Simulation summary

Q: What does r²SCAN give for CaGaPdY in Amm2?
A: The spectral width of the hyperbolic regime is 0.00 eV and the absorptive part ε_2 of the interband dielectric function averaged from 800 to 2500 nm is 38.

Q: What does r²SCAN give for VNi5In in P4/mmm?
A: The λ_dip (reflectance) is 700 nm and the dip reflectivity R_dip is 64 %.

Task: estimate the r²SCAN result for K4Al2Nb11O20F in I4/mmm.
Answer: CBM effective mass 4.10 m_0

Q: What does r2SCAN+rVV10 give for MnRb3Sc2Se6 in C2/m?
A: The number of electrons in occupied 4p states per Rb atom is 6.0, the mean energy of the filled rubidium 4p states measured from the valence band edge is -11.25 eV, the number of electrons in occupied 3d states per Mn atom is 5.3, the mean energy of the filled manganese 3d states measured from the valence band edge is -3.15 eV, the number of electrons in occupied 3d states per Sc atom is 1.6 and the number of electrons in occupied 4p states per Se atom is 5.0.

Task: estimate the r²SCAN result for CaPtZn2 in Cmcm.
Answer: bare intraband plasma frequency ħω_p 4.87 eV, smallest principal Drude plasma energy ħω_p 3.28 eV, lowest volume plasmon energy E_p 10.71 eV, plasmonic FOM (−Re ε/Im ε) at 633 nm 0.73, opaque-surface solar absorptance α_sol 33 % and visible light transmittance of a 10 nm film 29 %

Q: What does r²SCAN give for Ba2Pd3PtIn4 in P-4m2?
A: The calculated band gap is 0.00 eV.

Q: What does r²SCAN give for Fe3Pt in R-3m?
A: The shear modulus is 70.9 GPa, the E-modulus is 190 GPa, the Poisson coefficient is 0.34, the theoretical density is 11.5 g/cm³, the incompressibility K is 198 GPa and the universal elastic anisotropy index is 3.3.

Task: estimate the r²SCAN result for La2Zn3 in Fdd2.
Answer: R at λ = 450 nm 61 %, R at λ = 550 nm 66 %, R at λ = 633 nm 65 % and R at λ = 650 nm 65 %

Task: estimate the r2SCAN+rVV10 result for TlSrScBr6 in P-31c.
Answer: hole effective mass in the ab plane 0.71 m_0 and effective hole mass along the crystallographic c axis 0.81 m_0

Q: What does r²SCAN give for As2LaPd5 in Immm?
A: The ε_2 at 3 eV excluding the intraband (Drude) term is 10 and the ε_2 at 5 eV excluding the intraband (Drude) term is 6.1.

Q: What does r²SCAN give for Ti3PdPt2ZnIn2 in Amm2?
A: The (ρλ)_max (worst transport axis) is 271 ×10⁻¹⁶ Ω m².

Q: What does r2SCAN+rVV10 give for BiF5 in C2/c?
A: The density-of-states mass of conduction electrons is 0.93 m_0, the effective density of states for electrons at room temperature is 2.3e+19 per cm³, the ΔE to next CB is 1.25 eV, the effective mass of a hole (m*_h) is 21 m_0, the hole density-of-states effective mass is 26 m_0 and the effective density of states for holes at room temperature is 3.3e+21 per cm³.

Task: estimate the r²SCAN result for D019 Mg3Sn.
Answer: ε′(633 nm) -27 and imaginary part of the dielectric function at 633 nm 29

Q: What does r²SCAN give for FePd6Sn in P4/mmm?
A: The maximum integrated spin magnetization within an atomic sphere is 3.62 μB.

Task: estimate the r²SCAN result for Au7Pd5 in C2/m.
Answer: N(E_F) including spin-orbit coupling 0.41 per eV per atom

Task: estimate the r²SCAN result for O8P2Zn3 in P21/c.
Answer: single-crystal elastic constant C44 33.8 GPa, single-crystal elastic constant C55 37.5 GPa, single-crystal elastic constant C66 52.3 GPa, single-crystal elastic constant C15 -3.8 GPa, single-crystal elastic constant C25 -5.7 GPa and single-crystal elastic constant C35 -13.5 GPa